Computed values

formula; system; method; remark; result
monolayer h-BN; etch step ClF3(g) → ClF2 (near the surface, with no covalent bond to it) + F (on 1 B), where the ClF2 is held as an anion (ClF3 breaking its Cl-F bond), simulation box with 1.35 nm² in-plane area; RPBE//r2SCAN+rVV10; not checked against measurements; "adsorption energy before reaction (negative if bound) 0.08 eV; reaction energy (from the separated reactants to the product) 0.37 eV"
Ni(CH3NC(CH3)NCH2)(Me-amd) adsorbed on Al/Ni-terminated NiAl(110); Me-amd: N,N'-dimethylacetamidinate; RPBE//rev-vdW-DF2; the same calculation in rev-vdW-DF2 missed its lab check; formation energy (against Ni(s), CH4(g), NH3(g) and H2(g)) 12.17 eV
Br_Si defect 2.6 Å beneath the Si-terminated MnP-type RhSi(011) surface; b < a < c setting; r2SCAN+rVV10 on rescaled rev-vdW-DF2 geometries; the same calculation in rev-vdW-DF2 missed its lab check on pure metals; substitution energy (Br taken from gaseous HBr minus ½ H2, Si returned to solid Si) 4.15 eV
interstitial H near the interface of SiO2 on Si(001) under 1.5% biaxial tension; 0.4 Å into the amorphous SiO2 from interface 1, bonded to 1 Si at charge +1, bonded to 1 H at charge -1, Fermi level at the VBM of Si, against H2 molecules; hybrid DFT (HSE06); "one site in one model; includes a wider rearrangement of the stack; not checked against measurements"; formation energy (charge +1) -0.08 eV
H abstraction from adsorbed SiHOC(CH₃)(CHC(CH₃)(O)), giving SiOC(CH₃)(CHC(CH₃)(O))* + H*, on Ru(101̄5); -; RPBE//rev-vdW-DF2; "not checked against measurements; a bond is so stretched that an adsorbate may be little more than its pieces"; reaction energy (each species adsorbed separately) -0.68 eV
gas-phase dissociation HiPr-fmd⁺ → CH3CHNHCHNCH(CH3)2⁺ + CH3; parent molecule: N,N'-diisopropylformamidine; ωB97M-V//ωB97X-D3(BJ); not checked against measurements; dissociation energy at 0 K 1.31 eV
Ru₃₇Ta₃₇N₂₆, amorphous phase; non-spin-polarized DFT; RPBE on rescaled r2SCAN cells; "not checked against measurements; a learned potential made the glass"; density 12.83 g/cm³
Mo(110), with half a layer of O in threefold hollows (2×1); "C atom (bonded to H, 2 C and Hf; one of 10 alike) of intact adsorbed HfCp2Me2, coverage 0.89 per nm²"; RPBE ΔSCF on r2SCAN+rVV10 geometries; "not checked against measurements; at best metastable, as a reacted form is lower; the hole is probably overscreened in this small cell; a charge-transfer final state, so the main line may lie higher"; core-level C 1s binding-energy shift (relative to C bonded to H, 2 C and Hf in gaseous HfCp2Me2, after adding the adsorbate-free surface's work function) 0.18 eV
bare Pnma-NiSi(010) (shortest cell edge along b); "C atom (in CH3; bonded to 3 H, and to Si of the surface) of reacted AlHMe2 (split into CH4Al (on Ni and Si) and CH3 (on Si)), areal coverage of 0.89 per square nanometer"; RPBE ΔSCF on r2SCAN+rVV10 geometries; "not checked against measurements; the thin slab distorts; the surface is metastable, as it has a lower form; other products may be lower"; core-level C 1s binding-energy shift (relative to C bonded to 3 H and Al in gaseous AlHMe2, after adding the adsorbate-free surface's work function) -1.56 eV
amorphous In-Ga mixed oxide with a molar In-to-Ga ratio of 3:1; O atom (bonded to 2 In and 1 Ga at 1.84 to 2.13 Å), defect-free quenched configuration #1; HSE06 on r2SCAN geometries; "such values missed their lab check; a learned potential made the glass"; quadrupole coupling C_Q of ¹⁷O 4.13 MHz
gaseous WF3(NH2)⁻; doublet, anion of: amidotrifluorotungsten; ωB97M-V//ωB97X-D3(BJ); -; electronic energy of the quartet relative to the doublet 0.29 eV
gas-phase reaction Ta(NEt)Me3 → Ta(NEt)Me2 + Me; -; a collision-limit estimate on r2SCAN-D4//PBE0-D3(BJ); not checked against measurements; "log10 of an upper bound on the high-pressure rate constant in s⁻¹ (200 °C) -17.4; log10 of an upper bound on the high-pressure rate constant in s⁻¹ (300 °C) -11.2; log10 of an upper bound on the high-pressure rate constant in s⁻¹ (400 °C) -6.9"
Si3N4 on Si(001); "Si atom (bonded to 1 N at 1.80 Å and 3 Si at 2.35 to 2.47 Å; 1.3 Å into the Si from the interface) in a stack"; hybrid DFT (HSE06); one small model of the interface; intrinsic-atomic-orbital (IAO) charge of Si (ground state) 0.39 e
α-gallium mononitride; ruthenium on the gallium site (Ru(Ga)), overall spin moment 3 μB when the defect charge is 0, 4 μB when it is -1, metastable arrangement when it is 0; HISS; "a lower electronic state was found; the spin is unsure; such barriers missed their lab check, and real ones can be far lower"; "classical capture barrier from the configuration-coordinate curves (electron capture at charge 0) 0.13 eV; Marcus capture barrier (electron capture at charge 0) 0.15 eV; Marcus capture barrier (hole capture at charge -1) 1.06 eV"
neutral N atom interacting with a neutral Ta atom in vacuum; screened-to-unscreened ratio of the internuclear potential, for the lowest state found; scalar-relativistic r2SCAN; not checked against measurements; "screening function (0.5 Å apart) 0.0517; screening function (0.6 Å apart) 0.0341; screening function (0.7 Å apart) 0.0223"
gas-phase dissociative ionization e⁻ + Ir(acac)(cod) → Ir(acac) + cod⁺ + 2 e⁻; acac: acetylacetonato, cod: 1,5-cyclooctadiene; B2GP-PLYP-D3(BJ)//ωB97X-D3(BJ); not checked against measurements; thermochemical threshold energy at 0 K 14.00 eV